{"formula": "Si2GeO6", "sg": "C222, orthorhombic", "xc": "DFT (LDA)", "remark": "doubtful: it includes the strain energy of another functional's geometry", "mixing energy relative to SiO2 and GeO2 in the P6222 structure [meV atom⁻¹]": 2.632}